| Crystal | Symmetry | Case | measured | Method | Remark | Ionization energy [eV] |
|---|---|---|---|---|---|---|
| zinc-blende ZnSe | F-43m | (110) surface plane, 17.9 Å film | ionisation energy = 6.82 eV ((110) face, photothreshold) | PBEsol | - | 5.65 |
| beta-silicon carbide | - | (110) surface plane, 9.3 Å film, hydrogen-capped | - | HSE06@PBE | - | 5.69 |
| 1T-HfS2 | P-3m1 | sheet, 2 layers | - | rev-vdW-DF2 | - | 6.61 |
| Cd3Se2Te | P3m1 | (11-20) surface plane, 6.6 Å film | - | PBE | - | 5.45 |
| SnGeSe2 | Pmc21 | 2D sheet, 1 layer | - | LDA | doubtful | 5.10 |
| zirconium titanate | P21212 | (010) surface plane, 10.3 Å film | - | WC | - | 6.72 |
| GeSi3 | R3m | (11-20) surface plane, 7.8 Å film, hydrogen-capped | - | PBE0@PBE | - | 5.37 |
| SnGeSi | Cm | (010) surface plane, 6.3 Å film, hydrogen-capped | - | HSE06 | - | 5.15 |
| Bi2Se3 | - | sheet | - | HSEsol | - | 6.57 |
| Sr2HfZrO6 | I4/m | (100) surface plane, 11.6 Å film | - | r2SCAN | - | 6.18 |
| Al2NP | R3m | (11-20) surface plane, 8.6 Å film | - | PBE | - | 4.97 |
| layered hexagonal aluminum nitride | - | (11-20) surface plane, 5.0 Å film | AlN (P63mc): ionisation energy = 9.5 eV (air-exposed epitaxial film, unchanged after sputter and anneal, synchrotron ARUPS) | PBE | - | 5.08 |
| BaSrO2 | - | (11-20) slab, about 8 Å thick ({110} on the underlying cubic axes) | - | PBE | - | 2.94 |
| Zn3GeO4 | R3m | (11-20) surface plane, 5.1 Å film | - | PBEsol+D3(BJ) | - | 5.73 |
| 1T-PtSe2 | P-3m1 | sheet, 2 layers | - | LDA | - | 4.97 |
| orthorhombic zinc silicon nitride | - | (010) surface plane, 12.5 Å film | - | PBEsol | - | 6.09 |
| SnSi2Ge3 | P3m1 | (11-20) surface plane, 4.0 Å film, hydrogen-capped | - | r2SCAN | - | 5.12 |
| Cd2ZnS2Se | Imm2 | (010) surface plane, 6.1 Å film | - | PBE | - | 5.48 |
| SnGeO4 | Cmmm | (010) surface plane, 6.6 Å film | - | r2SCAN | - | 8.06 |
| LiC | Immm | (010) surface, 7.2 Å film | - | PBE+D3(BJ) | - | 6.16 |
| Sr2PdO3 | Immm | (001) surface, 12.7 Å film | - | r2SCAN | - | 2.97 |
| In3AlP4 | P3m1 | (11-20) surface plane, 10.2 Å film | - | PBEsol | - | 5.39 |
| YInN2 | I41/amd | (001) surface plane, 9.3 Å film | - | HSE06 | doubtful: the step to a band edge, which was taken from another method's bands, may not hold here | 4.16 |
| SrCa2F6 | I4/mmm | (100) surface, 5.9 Å film | - | HSE06@PBE | - | 8.18 |
| rock-salt sodium fluoride | Fm-3m | (001) surface plane, 6.8 Å film | - | r2SCAN+D3(BJ) | - | 7.19 |
| Ge3C | R3m | (11-20) surface plane, 3.6 Å film | - | LDA | - | 4.85 |
| SnSiGe2 | P3m1 | (11-20) surface, 4.1 Å film, hydrogen-capped | - | PBEsol | - | 5.38 |
| GeSi2N4 | P21/m | (010) surface, 7.4 Å film | - | revPBE+D3 | - | 5.60 |
| TiGeO4 | Cmmm | (010) surface plane, 6.4 Å film | - | PBEsol | - | 7.88 |
| In3Ga2AsSb4 | R3m | (11-20) surface plane, 9.0 Å film | - | PBE | - | 4.64 |
| delafossite CuInO2 | R-3m | (11-20) surface, 5.0 Å film | - | r2SCANh | - | 4.97 |
| Zn3S2Se | Imm2 | (010) surface plane, 11.6 Å film | - | r2SCAN | - | 6.02 |